LaOs2Si2B (No. 123) by r2SCAN meta-GGA => cell volume per atom 16 Å³/atom
KZnBi (No. 194) by r2SCAN meta-GGA => formation energy per atom -0.4 eV per atom
Y2Be4O7 (P-4) by r2SCAN meta-GGA => cell volume per atom 10 Å³/atom
Li4MnCr3O8 (No. 12) by r²SCAN+U => largest local moment 3.34 μB, μ0M 0.00 T, E(lowest non-FM order) − E(FM) -39 meV per magnetic atom
CdAlCl4 (No. 147) by G0W0 with the Bethe-Salpeter equation (from r²SCAN) => energy of the lowest-lying direct excitonic state at the G₀W₀+BSE level 4.42 eV, calculated exciton binding energy Eb accounted for in the optical band gap 0.95 eV
Ni2Hf3Ta2O13 (No. 6) by DFT (PBE) => formation energy per atom -2.6 eV per atom
GdRh3PdPb (No. 160) by r2SCAN meta-GGA => cell volume per atom 18 Å³/atom
Cs2KCeI6 (No. 225) by r²SCAN+U => density ρ 3.73 g/cm^3, E_hull (compound itself excluded from the hull) 39 meV atom⁻¹
K2EuNbO4S (No. 129) by r2SCAN meta-GGA => density ρ 3.91 g/cm^3, E_hull (compound itself excluded from the hull) 52 meV atom⁻¹, cohesive energy per atom 5.23 eV per atom
CsSO3F (No. 160) by HSE06 hybrid DFT => magnetic moment per atom 0.0 Bohr magnetons per atom
CaTiF5 (No. 15) by r²SCAN+U => calculated minimum direct band gap 2.07 eV
BiIrS (No. 29) by HSE06 hybrid DFT => calculated minimum direct band gap 1.69 eV
MgGa2S4 (No. 82) by an optimally tuned hybrid with spin-orbit coupling => calculated bandgap 4.7 eV
Lu7Ru2Te2 (No. 44), treated as non-magnetic by r2SCAN meta-GGA => bulk modulus K 74 GPa
BaTaPN4 (No. 82) by r2SCAN meta-GGA => density ρ 5.42 g/cm^3, E_hull (compound itself excluded from the hull) -4 meV atom⁻¹, cohesive energy per atom 5.85 eV per atom
Li2PtO3 (No. 12) by r²SCANh => cell volume per atom 9 Å³/atom